Simulation summary

| formula | system | functional | remark | result |
|---|---|---|---|---|
| SiH3⁻ formation via Co atom loss upon electron attachment to gas-phase Co(SiH3) | - | B2GP-PLYP-D3(BJ)//ωB97X-D3(BJ) | not checked against measurements | thermodynamic threshold energy at 0 K 1.26 eV |
| cluster of 5 Cu atoms on a single layer of 1T-SnS2 | lowest-energy geometry found, no chemical reaction with the support | rev-vdW-DF2 | the same calculation in r2SCAN+rVV10 missed its lab check; rests on an intact structure that is metastable against reacting with the surface | Eb/n relative to isolated adatoms (positive = attractive) -0.25 eV; E_detach (one atom to an isolated adatom) 0.19 eV; ΔE per atom relative to bulk metal 0.92 eV; E_bind per atom, free-atom reference (positive = stable) 2.68 eV |
| amorphous Si3N4 with 4.3 NH2 and 4.3 NH per nm² | reaction [C4H10O3Si]H* + Hf(NMe2)4 → [C4H10O3Si]Hf(NMe2)3* + HNMe2 (Hf(NMe2)4 = tetrakis(dimethylamido)hafnium) at a full inhibitor layer of butyltrihydroxysilane (bound by Si(nBu)(OH)3 + NH2* → SiC4H11O3* + NH3; 3.4 per nm²), less one molecule per cell,, 1.16 nm² cell | r²SCAN+rVV10 | an unconfirmed saddle; one patch of a glass that a learned potential made; the reference layer relaxed to a lower form; the slab has a lower form | Bader charge on the reacting O atom in the transition state -1.52 e; Bader charge on the reacting H atom in the transition state 0.59 e; Bader charge on the reacting Hf atom in the transition state 2.44 e; Bader charge on the reacting N atom in the transition state -1.27 e |
| Nb at the Σ3 (110) twist grain boundary in bcc Mo | one solute atom per 0.84 nm² | RPBE | only its sign in r2SCAN was checked against measurements | Rice-Wang strengthening energy per solute atom (positive = strengthening, negative = embrittling), solute in its most stable site on either fracture surface -0.19 eV |
| O on an interstitial site at the (011) twin boundary in C54-structured TiSi2 | 1 solute atom per 1.13 nm², axes chosen with a < b < c | r2SCAN | not checked against measurements | Rice-Wang strengthening energy per solute atom (positive = strengthening, negative = embrittling), solute in its most stable site on either fracture surface -2.91 eV; areal change in separation energy caused by the solute, for the most favorable site on either fracture surface -0.41 J m⁻²; E_seg^FS (interstitial in bulk TiSi2 → lowest-energy site on either fracture surface, negative = bound) -3.69 eV |
| clean Rh(111) | C atom (in C2H5Zn; bonded to 3 H and C) of reacted ZnEt2 (split into C2H5Zn (on Rh) and C2H5 (on Rh)), surface concentration Γ = 1.01 nm⁻² | r²SCAN ΔSCF on r²SCAN+rVV10 geometries | not checked against measurements; other products may be lower | initial-state part of the C 1s shift (relative to C bonded to 3 H and C in gaseous ZnEt2, after adding the adsorbate-free surface's work function) 0.71 eV |
| gaseous HfCl2(OCH2CF3) | name: dichloro(2,2,2-trifluoroethoxo)hafnium | ωB97M-V//ωB97X-D3(BJ) | not checked against measurements | adiabatic IP (cation undergoes rearrangement) 6.64 eV |
| Al0.75Sc0.25N (wurtzite), Si content 6.25% of cation sites, compensating cation vacancies 2.08% of cation sites | (0001) growth plane, -1% biaxial strain, disorder represented by a single quasi-random Al32Sc12Si3N48 supercell | HSE06 on r²SCAN+rVV10 geometries | this method missed its lab check | calculated band gap (counting any defect levels) 4.01 eV |
| the gas-phase dissociative ionization e⁻ + Nb(OH) → Nb + OH⁺ + 2 e⁻ | - | r²SCAN-D4//ωB97X-D3(BJ) | not checked against measurements | thermodynamic threshold energy at 0 K 17.64 eV |
| layered hexagonal Al0.75Sc0.25N doped with 8.33 cat% Gd, held flat | unstressed, disorder represented by a single Al32Sc12Gd4N48 quasirandom cell | LDA | not checked against measurements | E − Ewz 95.4 meV per formula unit |
| SiMe3(NH2) adsorbed on hydroxylated α-Al2O3(0001), with 15.3 bridging OH per nm² | molecularly adsorbed at 0.73 per nm² | RPBE-D3//r²SCAN+rVV10 | not checked against measurements | adsorption energy, defined as E(adsorbate/surface) − E(surface) − E(free adsorbate) -0.74 eV |
| the gas-phase reaction GeMe3(NiPr2) → GeMe3 + NiPr2 | - | PBE0-D3(BJ) | - | length of the Ge-N bond to the dissociating ligand before dissociation 1.847 Å; total WMBO to the leaving ligand 0.86; relaxed force constant of the bond that breaks 314 N/m; sum of Bader atomic charges over the leaving ligand in the reactant -0.56 e; De to unrelaxed fragments 320 kJ/mol |
| SiOH adsorbed on the Si-terminated (112) surface of tetragonal MoSi2 | - | r²SCAN+rVV10//rev-vdW-DF2 | the same calculation in rev-vdW-DF2 missed its lab check; the surface itself rearranges | energy of formation from H2O(g), SiH4(g) and H2(g) -1.05 eV |
| the gas-phase dissociative ionization e⁻ + Re(OMe) → Re⁺ + OCH3 + 2 e⁻ | - | B2GP-PLYP-D3(BJ)//ωB97X-D3(BJ) | not checked against measurements | thermodynamic threshold energy at 0 K 10.72 eV |
| a free-standing (001) film of 6 cation layers cut from polar orthorhombic (Pca21) HfO2 | polar axis c, with 2 × (OH⁻ added on the positive face and H⁺ added on the negative face) per 26 Å² cell, faces named by its polarization as cut | PBEsol on r²SCAN+rVV10 geometries | not checked against measurements; the film left that phase as it relaxed, and what it became depends on the search | surface excess energy per unit area relative to the parent crystal and gaseous H2O at 0 K, averaged over both sides 0.255 J m⁻²; energy with respect to the bulk monoclinic (P21/c) phase and isolated H2O at 0 K 129.4 meV per cation |
| the aqueous cleavage of the Zn-O bond of Zn(OH)(H2O)2-OZn(OH)(H2O)2 (a cluster model of an oxide of In, Ga, Zn or Sn, such as IGZO or ITO) by two HF | 3 further explicit waters, etchant at 1 mol/L, its parts already together, a path on which the metal first binds the new group | ωB97M-V/C-PCM//B3LYP-D4 | this method missed its lab check; the change with temperature is unreliable; the metal has fewer neighbors than in many solids, so may react far more easily than its film; the metal may hold too few waters; ωB97M-V's barriers on metals are below measured ones; forms with a further bridge, which can be much lower, were left out | log10 of the reaction rate per bond in 1/s from the Eyring equation at 80 °C with the preassociated etchant complex at 1 M 7.0 |
| a-InZnO (In:Zn = 2:1) | H atom (of a hydroxyl; nearest O at 0.996 and 1.73 Å; its O has Zn at 2.05 Å (which has 4 O), In at 2.21 Å (6 O), Zn at 2.30 Å (5 O)) at interstitial H (charge +1; as a hydroxyl; nearest metals Zn at 2.4 Å, In at 2.7 Å, In at 2.7 Å, Zn at 2.8 Å and In at 2.9 Å) | LAK on r²SCAN geometries | such values missed their lab check, which had only other elements; a learned potential made the glass; includes a lasting rearrangement of the glass | ²H NMR quadrupolar coupling parameter C_Q 0.202 MHz; quadrupole asymmetry parameter η 0.02 |
| amorphous In-Ga-Zn oxide (In:Ga:Zn = 1:4:1) | Ga atom (bonded to 4 O; 3.90 Å from the defect) at interstitial H (charge -1; as H on metal; nearest metals Ga at 1.5 Å, Zn at 1.7 Å, Ga at 2.9 Å, Ga at 3.3 Å and Ga at 3.4 Å) | LAK on r²SCAN geometries | such values missed their lab check; a learned potential made the glass; usually not the lowest form at this charge; the sign means little, as η is near 1 | C_Q(⁷¹Ga) 21.5 MHz |
| gaseous InCl2(OSiMe3) | name: dichloro(trimethylsiloxo)indium | binary-encounter-Bethe (BEB) theory on Hartree-Fock orbitals with an ωB97M-V threshold | not checked against measurements | k_ion (Maxwellian electrons, kBT = 2 eV) 3.5e-16 m³/s; k_ion (Maxwellian electrons, kBT = 3 eV) 3.4e-15 m³/s; k_ion (Maxwellian electrons, kBT = 5 eV) 2.5e-14 m³/s; k_ion (Maxwellian electrons, kBT = 10 eV) 1.4e-13 m³/s |
| Si | Cu on a lattice site, charge +1, spin 1, about C3v symmetry, nucleus: Si with 4 Si at 2.35 to 2.36 Å, 5.94 Å from the atom with the most spin, mean of 6 alike | HSE06 | the ground state is unsure | net unpaired spin inside the atomic Voronoi polyhedron 0.031 electrons; s-projected spin magnetization within the atom's PAW sphere 0.002 electrons; atomic p spin population ρp (PAW sphere) 0.013 electrons; d-projected spin magnetization within the atom's PAW sphere 0.001 electrons |
| gas-phase dissociative electron attachment e⁻ + Ru(C4H6)(CO)2 → Ru(CO)2⁻ + 1,3-C4H6 | ligand: butadiene | r²SCAN-D4//ωB97X-D3(BJ) | not checked against measurements | thermodynamic threshold energy at 0 K 1.28 eV |
| α-PbO2-type polymorph of TiO2 with 1 Al-for-Ti and 1 Cl-for-O substitutions in 16 f.u. | most stable configuration found, fully relaxed cell | HSE06 on r²SCAN+rVV10 geometries | the same calculation in r2SCAN+rVV10 missed its lab check; the rutile cell can't hold a distortion that may lower it; these methods wrongly put other TiO2 phases below rutile; the α-PbO2-type cell's phonons weren't tested | relative phase energy E − E(rutile) 17.0 meV per formula unit |
| aqueous-phase scission of the yttrium–oxygen bond in Y(OH)F(H2O)-OY(OH)2(H2O) (a molecular model for Y2O3) by H3PO4 | 3 additional explicit waters, etchant concentration 1 mol/L, via initial coordination of the entering group to the metal | ωB97M-V/SMD//B3LYP-D4 | this method missed its lab check; includes the metal's uptake of water; the metal may hold too few waters; forms with a further bridge, which can be much lower, were left out | electronic energy of the third intermediate relative to the separated reactants (with the bond whole and a new group other than water on the metal) -252.6 kJ/mol; electronic energy of the post-reaction complex with respect to the separated reactants -244.1 kJ/mol |
| CH2C(O)CHC(CH2)O adsorbed on Ru(0001) precovered with 3.9 CO per nm² | 1.02 nm² cell | rev-vdW-DF2 | this method missed its lab check on clean surfaces | energy of formation from CH4(g), H2O(g) and H2(g) 3.76 eV; change in adsorption energy relative to the clean surface (positive = weaker binding) 0.12 eV |